Calculated properties

Within r2SCAN, Al<sub>2</sub>Sr<sub>3</sub>Si<sub>4</sub> [C2/m, no. 12] is found to have an interband ε<sub>2</sub> at 3 eV of 21 and an interband ε<sub>2</sub> at 5 eV of 7.0. TlHg2PaCl6 [Fm-3m] was studied in r2SCAN+rVV10, where its principal EFG component V<sub>zz</sub> at the Tl site equals 0.00 ×10²¹ V/m², its principal EFG component V<sub>zz</sub> at the Hg site equals 0.00 ×10²¹ V/m², its principal EFG component V<sub>zz</sub> at the Pa site equals 0.00 ×10²¹ V/m², its principal EFG component V<sub>zz</sub> at the Cl site equals 5.79 ×10²¹ V/m², its Cl quadrupolar asymmetry parameter η<sub>Q</sub> equals 0.00 and its Cl quadrupolar coupling constant C<sub>Q</sub> (absolute value) equals 11.4 MHz. Within r2SCAN, In<sub>4</sub>Sc<sub>2</sub>O<sub>9</sub> [P-3c1, no. 165] is found to have a K/μ of 2.50, a longitudinal wave velocity of 6.70 km/s, a shear sound velocity of 3.43 km/s, an average sound speed v<sub>avg</sub> of 3.84 km/s, a Θ<sub>D</sub> of 493 K and a theoretical minimum κ<sub>L</sub> of 1.4 W/(m K). C8H9FN6O [P-1] was studied in r2SCAN + SOC, where its hole-band spin splitting equals 0.00 meV, its valence-band linear Rashba/Dresselhaus spin-splitting coefficient equals 0.00 eV Å, its SOC-induced conduction-band spin splitting equals 0.00 meV and its conduction-band spin-splitting constant α equals 0.00 eV Å. Within r2SCAN+U, Li2V2(PO4)3 [P21/c] is found to have a J<sub>s</sub> of 0.16 T. Pa<sub>2</sub>Ba<sub>3</sub>O<sub>5</sub>N<sub>2</sub> [I4/mmm, no. 139] was studied in r2SCAN, where its m* of holes parallel to the (001) plane equals 4.4 m₀ and its c-axis hole effective mass equals 4.1 m₀. Within r2SCAN, Ni2Pt2GeSi [P4mm] is found to have a R(450 nm) of 46 %, a R(550 nm) of 51 %, a R(633 nm) of 53 % and a R(650 nm) of 52 %. ZnRuNiTa [I-4m2, no. 119] was studied in r2SCAN, where its per-atom electron population of the occupied Ta(5d) states equals 4.1, its occupied Ta 5d band centre relative to E<sub>F</sub> equals -3.08 eV, its per-atom electron population of the occupied Ni(3d) states equals 8.8, its occupied Ni 3d band centre relative to E<sub>F</sub> equals -2.35 eV, its per-atom electron population of the occupied Ru(4d) states equals 7.6 and its occupied Ru 4d band centre relative to E<sub>F</sub> equals -2.68 eV. Pd<sub>4</sub>La<sub>2</sub>GeSb<sub>3</sub> [P-4m2, no. 115] was studied in r2SCAN, where its ρλ product along the least favorable axis equals 39.7 ×10⁻¹⁶ Ω m². Within r2SCAN, GaCa<sub>2</sub>Ge [Amm2, no. 38] is found to have a modulus of rigidity of 38.0 GPa, a modulus of elasticity of 90.0 GPa, a Poisson's ratio of 0.18, a ρ of 3.64 g/cc, a bulk modulus of elasticity of 47.2 GPa and a universal anisotropy factor A<sub>U</sub> of 0.14. Pu<sub>3</sub>ScTl<sub>4</sub>S<sub>8</sub> [R-3m, no. 166] was studied in r2SCAN+rVV10, where its volume per atom equals 26 A^3/atom. CuCoAlO4 [P4_122] was studied in r2SCAN+U, where its first-neighbor distance r(Al–O) equals 1.89 angstrom, its first-neighbor distance r(Co–O) equals 1.90 angstrom and its first-neighbor distance r(Cu–O) equals 1.94 angstrom.